{"compound": "monoclinic HfO₂", "space_group": "P2₁/c", "system": "point defect Mg_Hf, net spin 1 μB at charge -1 and 0 μB at charge -2", "method": "r2SCAN", "remark": "one charge is never the lowest (negative U); the host also self-traps holes; such energies were too low in their lab check", "vertical photoionization energy for hole emission from charge state -1 [eV]": 1.37}
{"compound": "monoclinic ZrO2", "space_group": "P21/c", "system": "Si on Zr's site, net spin 1 μB at charge +1 and 0 μB at charge 0, in a metastable form at charge 0", "method": "r2SCAN", "remark": "it has rearranged away from the named sites; the host also self-traps holes; such energies were too low in their lab check", "vertical photoionization energy for hole emission from charge state +1 [eV]": 1.74}